{"formula": "gaseous MoO2Cl2(py)", "case": "name: dichlorodioxo(pyridine)molybdenum", "xc": "G0W0@ωB97X-D3(BJ)//ωB97X-D3(BJ)", "remark": "not checked against measurements", "E_B of occupied level 25 (numbered from the HOMO, degenerate levels grouped) [eV]": 26.4, "E_B of occupied level 26 (numbered from the HOMO, degenerate levels grouped) [eV]": 28.2, "E_B of occupied level 27 (numbered from the HOMO, degenerate levels grouped) [eV]": 30.4}
{"formula": "gaseous Mo(EtCp)H2", "case": "name: (ethylcyclopentadienyl)dihydridomolybdenum", "xc": "G0W0@ωB97X-D3(BJ)//ωB97X-D3(BJ)", "remark": "not checked against measurements", "E_B of occupied level 25 (numbered from the HOMO, degenerate levels grouped) [eV]": 27.6}